1. Cs3RbAu2AsP (Pm): DFT (r2SCAN) ⟨d⟩ from the Rb site to its 15 NNs 3.968 Å